Calculated properties

CH2CH2CH2C adsorbed on Ru(0001); RPBE//rev-vdW-DF2 (remark: the same calculation in rev-vdW-DF2 missed its lab check); energy of formation from CH₄(g) and H₂(g): 3.82 eV
molecular O₂ interstitial defect in a-InGaZnO₄ cooled at a rate of 270 K ps⁻¹, vs. gas-phase O₂, Fermi level set to the CB edge, site by a void, relaxed structure for q = 0: triplet O₂, zero metal coordination on each O; DD-PBE0 (remark: a learned potential made the glass; not checked against measurements, and a related check on crystals missed; without dispersion; one site in one model); formation energy in charge state 0: 0.14 eV; formation energy in charge state -1: -0.53 eV; formation energy in charge state -2: -1.16 eV
BCl adsorbed on Mo(110) with an B precoverage of 23.2 nm⁻², slab area 1.12 × 10⁻¹⁴ cm² per cell; rev-vdW-DF2 (remark: this method missed its lab check on clean surfaces); formation energy w.r.t. BH₃(g) + HCl(g) + H₂(g): -2.59 eV; ΔE_ads relative to the clean surface (positive = weaker adsorption): -0.19 eV
CH₂OH adsorbed on Rh(111) with an Cl precoverage of 7.0 nm⁻², slab area 1.01 × 10⁻¹⁴ cm² per cell; rev-vdW-DF2 (remark: this method missed its lab check on clean surfaces); formation energy w.r.t. CH₄(g) + H₂O(g) + H₂(g): 1.41 eV; ΔE_ads relative to the clean surface (positive = weaker adsorption): 0.51 eV